{"compound": "RhSi", "space_group": "Pnma", "system": "substitutional Cl impurity at the Si site (Cl_Si)", "method": "PBEsol + defect scattering theory", "remark": "not checked against measurements; only the initial slope, as a whole at.% may add far less", "direction-averaged residual resistivity per atomic percent in the dilute limit [μΩ cm per at.%]": 262}
{"compound": "tBuCOOH adsorbed on hydroxylated monoclinic ZrO2(-111), with 4.5 bridging OH per nm²", "system": "coverage 0.75 per nm², intact", "method": "ωB97M-V//r2SCAN+rVV10", "remark": "not checked against measurements; at best metastable, as a reacted form is lower in r2SCAN+rVV10", "E_slab+ads − E_slab − E_ads,free [eV]": -1.51}
{"compound": "the gas-phase dissociative ionization e⁻ + C3F8 → i-C3F7 + F⁺ + 2 e⁻", "system": "parent molecule: octafluoropropane", "method": "B2GP-PLYP-D3(BJ)//ωB97X-D3(BJ)", "remark": "this method's mean absolute error is over its lab check's limit", "thermochemical threshold at 0 K [eV]": 22.25}
{"compound": "LaOs2B2", "space_group": "Fddd", "system": "r2SCAN structure, axes a < b < c", "method": "HSE06", "ballistic-limit conductance per cross-sectional area, current crossing the (001) plane [×10¹⁵ S/m²]": 0.276, "ballistic-limit conductance per cross-sectional area, current crossing the (100) plane [×10¹⁵ S/m²]": 0.166, "ballistic-limit conductance per cross-sectional area, current crossing the (010) plane [×10¹⁵ S/m²]": 0.324, "ballistic-limit conductance per cross-sectional area, current crossing the (110) plane [×10¹⁵ S/m²]": 0.226, "ballistic-limit conductance per cross-sectional area, current crossing the (101) plane [×10¹⁵ S/m²]": 0.222, "ballistic-limit conductance per cross-sectional area, current crossing the (011) plane [×10¹⁵ S/m²]": 0.314}
{"compound": "surface product of Ru(CpEt)2 + O-H* → O-Ru(CpEt)* + HCpEt on a-Ta2O5 with 4.7 OH sites per square nanometer", "system": "reaction Ru(EtCp)* + H2 → RuH* + EtCpH, 1.27 nm² cell", "method": "HSE06-D3(BJ)//r2SCAN+rVV10", "remark": "not checked against measurements; a structure isn't fully relaxed; one patch of a glass that a learned potential made; other bonds change too; the slab has a lower form", "ΔE_rxn (separated reactants → separated products) [eV]": 4.13, "by-product desorption energy [eV]": 3.92}
{"compound": "amorphous InGaZnO4 of low density (5.53 g/cm³)", "system": "O atom (neighbours In at 2.04 Å (which has 4 O), In at 2.13 Å (5 O), In at 2.16 Å (6 O)), defect-free, quenched sample 7", "method": "r2SCAN", "remark": "not checked against measurements; a learned potential made the glass", "initial-state O 1s binding energy relative to the average for oxygen in the defect-free film [eV]": -0.07}
{"compound": "the aqueous equilibrium [As(OH)3] ⇌ [AsO(OH)2]⁻ + H⁺", "method": "ωB97M-V/SMD//B3LYP-D4 with 12 explicit outer waters plus a DLPNO-CCSD(T) correction found without them", "remark": "the same calculation in ωB97M-V/SMD missed its lab check; the method's mean absolute error on like measurements is 1.9 log units; a structure keeps a stray imaginary mode", "pK_a at 25 °C": 9.1}
{"compound": "vapor-phase Zn(O2CH) splitting into one zinc atom and O2CH", "method": "PBE0-D3(BJ)//ωB97X-D3(BJ)", "remark": "not checked against measurements", "bond cleavage energy at 0 K [eV]": 2.09}
{"compound": "bare Si(100), with buckled dimers (p(2×2))", "system": "C atom (in C2H5; bonded to 3 H and C) of reacted AlEt3 (split into C4H10Al (on Si) and C2H5 (on Si)), coverage 0.85 per nm²", "method": "r2SCAN ΔSCF on r2SCAN+rVV10 geometries", "remark": "its lab check passed, but had no case like this; other products may be lower", "C 1s BE (vs. E_vac of the adsorbate-free surface, one-point calibration to experiment) [eV]": 289.59}
{"compound": "the gas-phase reaction Zr(NMe2)2(OiPr)2 → Zr(NMe2)(OiPr)2 + NMe2", "method": "a collision-limit estimate on PBE0-D3(BJ)", "remark": "not checked against measurements", "common logarithm of an upper bound on the high-pressure-limit rate constant in s⁻¹ at 200 °C": -18.2, "common logarithm of an upper bound on the high-pressure-limit rate constant in s⁻¹ at 300 °C": -11.5, "common logarithm of an upper bound on the high-pressure-limit rate constant in s⁻¹ at 400 °C": -6.9}
{"compound": "adsorbed Cu3 cluster on the basal plane of monolayer 1T-HfS2", "system": "lowest flat-lying form", "method": "r2SCAN+rVV10", "remark": "the flat form isn't level", "smallest Cu-Cu separation within the cluster [Å]": 2.32, "shortest distance to a surface S atom [Å]": 2.23, "net atomic charge summed over the cluster, Bader method [e]": 0.77, "μ_spin(cluster), Hirshfeld [Bohr magnetons]": 0.0, "cluster adhesion energy referenced to the unrelaxed gas-phase cluster in its supported shape (positive means bound) [eV]": 3.68}
{"compound": "polar orthorhombic Hf0.5Zr0.5O2 (space group Pca2_1) with 6.25% of the cations replaced by Y and 6.25% by Ta", "system": "stress-free, one quasi-random Hf14Zr14Y2Ta2O64 cell, lowest unconstrained path found for polarization reversal in 32 formula units", "method": "PBEsol", "remark": "not checked against measurements", "switching barrier Eb [meV per formula unit]": 45.2}
{"compound": "gaseous Y(OMe)2", "system": "name: dimethoxoyttrium", "method": "ωB97X-D3(BJ)", "Y(center)–O(ligand) distance [Å]": 2.000, "angle subtended at Y by two O atoms [degrees]": 120}
{"compound": "one-electron reduction of [VOF2(H2O)3]⁺ to [VOF2(H2O)3] in aqueous solution", "method": "LC-ωPBE-D3(BJ)/SMD//B3LYP-D4 with no outer waters and a literature proton hydration energy", "remark": "the same calculation in ωB97M-V/SMD missed its lab check; the method's mean absolute error on like measurements is 0.44 V", "standard electrode potential vs SHE [V]": 1.67}
{"compound": "isolated Mg⁰–Nb⁰ atom pair", "system": "lowest electronic state found, positive if the Nb end is positive", "method": "scalar-relativistic r2SCAN", "μ at 0.5 Å separation [D]": 2.30, "μ at 0.6 Å separation [D]": 3.73, "μ at 0.7 Å separation [D]": 3.83, "μ at 0.8 Å separation [D]": 3.72, "μ at 0.9 Å separation [D]": 2.41, "μ at 1 Å separation [D]": 1.41}
{"compound": "the reactant complex of the gas-phase abstraction ZrF4 + CH3 → ZrF3 + CH3F", "system": "doublet", "method": "PBE0-D3(BJ)//ωB97X-D3(BJ)", "remark": "not checked against measurements", "H − H(separated reactants) at 298 K [kJ mol⁻¹]": -18.2}